Crystal & Symmetry & System & Theory & Result \\
\hline
LaIr₂Al₂ & I4/mmm, tetragonal & at the lattice parameters of LaIr₂Ga₂ & DFT-HSE06 & average DOS within approximately ±0.2 eV of the Fermi level 0.428 states/eV per atom \\
ZrPtCoZn & I-4m2, tetragonal & - & HSEsol & average DOS within approximately ±0.2 eV of the Fermi level 0.276 states/eV per atom; spin polarization near EF 88.16 %; maximum spin magnetic moment on a single atom 1.669 μ_B \\
TiNb & Fd-3m, cubic & - & TM & average DOS within approximately ±0.2 eV of the Fermi level 1.966 states/eV per atom; mean magnitude of the group velocity on the Fermi surface 3.222 10⁵ m/s \\
Zn₃InO₄ & I-42m, tetragonal & - & optB88-vdW & average DOS within approximately ±0.2 eV of the Fermi level 0.145 states/eV per atom \\
Ni₂AgGa & I4/mmm, tetragonal & - & MS2 & average DOS within approximately ±0.2 eV of the Fermi level 0.363 states/eV per atom; mean magnitude of the group velocity on the Fermi surface 6.524 10⁵ m/s \\
Zr₂S & P6₃/mmc, hexagonal & - & DFT-r2SCAN & average DOS within approximately ±0.2 eV of the Fermi level 0.385 states/eV per atom \\
NbMo₂Si₆ & C222, orthorhombic & under biaxial strain of -2% in the (001) plane & DFT-HSE06 & average DOS within approximately ±0.2 eV of the Fermi level 0.231 states/eV per atom; elastic strain energy 17.02 meV/atom; average of the two in-plane principal stresses (tension taken as positive) -10.38 GPa \\
Ga3Al & Pm-3m & - & DFT (LDA) & average DOS within approximately ±0.2 eV of the Fermi level 0.413 states/eV per atom \\